1. monoclinic InSe: DFT (LDA) volume per atom 24.6 A^3/atom
2. WMoO6 in Imma, at 4.5 GPa: rev-vdW-DF2 volume per atom 13.7 A^3/atom
3. tetragonal NbP in I41md, No. 109, (001) in-plane biaxial strain of +3%: DFT-PBE volume per atom 16.5 A^3/atom
4. tetragonal F5Na2NiRb in P4/mbm, No. 127: PBE+U volume per atom 15.1 A^3/atom